Simulation summary

Compound & System & Theory & Remark & Shift in adsorption energy vs. the clean surface (positive if weaker) [eV] \\
\hline
MoO2Cl adsorbed on Mo(110) precovered with 8.0 O per nm² & 1.12 nm² cell & rev-vdW-DF2 & this method missed its lab check on clean surfaces; the layer rearranges into a higher form than its reference, and a lower one may exist; an adsorbed state may be short-lived & 1.28 \\
CH3 adsorbed on Ru(0001) precovered with 1.3 PhEt per nm² & 1.59 nm² cell, PhEt: ethylbenzene & rev-vdW-DF2 & this method missed its lab check on clean surfaces; the clean surface's cell may differ in width & 0.18 \\
HCl adsorbed on Ir(111) precovered with 5.8 CO per nm² & 1.03 nm² cell & optB88-vdW//rev-vdW-DF2 & the same calculation in rev-vdW-DF2 missed its lab check on clean surfaces; it binds differently on the clean surface & -0.05 \\
H2 on Rh(111) at an initial Cp coverage of 2.5 nm⁻² & 1.57 nm² cell & RPBE//rev-vdW-DF2 & the same calculation in rev-vdW-DF2 missed its lab check on clean surfaces; an adsorbed state may be short-lived; it may split as it lands; the clean surface's cell may differ in width & 0.34 \\
atomic H adsorbed on Al/Ni-terminated NiAl(110) precovered with 0.6 Ni(Cp) per nm² & 1.64 nm² cell & optB88-vdW//rev-vdW-DF2 & the same calculation in rev-vdW-DF2 missed its lab check on clean surfaces; the clean surface's cell may differ in width & -0.05 \\